First-principles data

rhombohedral potassium metaantimonate in R-3, No. 148 was studied in GGA-PBE, where its ε(0) equals 7.7.
Within GGA-PBEsol, a neutral vacant vanadium site in tetragonal VScSi2S2 in P4mm, No. 99 (24 atoms per supercell) is found to have a near-Fermi-level density of states (DOS, window half-width ≈ 0.4 eV) of 0.358 states/eV per atom.